Computed values

| compound | symmetry | system | theory | result |
|---|---|---|---|---|
| monoclinic Zn3ZrO5 | Pc, #7 | no spin | r2SCAN | computed minimum vertical gap between the valence and conduction bands 2.09 eV |
| triclinic VSb2Se7 | P-1, #2 | - | HSE06+D3 | computed minimum vertical gap between the valence and conduction bands 0.98 eV; ρ 5.23 g/cm^3 |
| rhombohedral ordered In0.5Ga0.5Se | R3m, #160 | - | HSE06 | computed minimum vertical gap between the valence and conduction bands 1.27 eV |
| monoclinic GaSiO2(BO3) | P21/c, #14 | - | r2SCAN | computed minimum vertical gap between the valence and conduction bands 5.25 eV |
| tetragonal NaTh2AgSb2O2 | P-4m2, #115 | - | HSE06 | computed minimum vertical gap between the valence and conduction bands 0.68 eV |
| monoclinic Cu2Fe2TeSe3 | C2, #5 | - | HSE06 | computed minimum vertical gap between the valence and conduction bands 1.30 eV; computed band gap including spin-orbit coupling 1.12 eV |
| trigonal Fe4Al2O9 | P-3c1, #165 | - | HSE06 | computed minimum vertical gap between the valence and conduction bands 3.43 eV |
| tetragonal Ba2MnO4 | I4/mmm, #139 | - | r2SCAN+U | computed minimum vertical gap between the valence and conduction bands 0.82 eV |